First-principles data

When B_i⁰ in intermetallic Mg2Au9Zn (space group P4/mmm) (24-atom supercell) is calculated with DFT-LDA, the DOS near EF (about ±0.4 eV) is 0.288 states/eV per atom.
We ran HSE06 hybrid DFT on V_Mo⁰ (site 1 of 3) in intermetallic TaWMo6 (space group P4/mmm) (32-atom supercell) and found that its DOS near EF (about ±0.4 eV) is 0.479 states/eV per atom.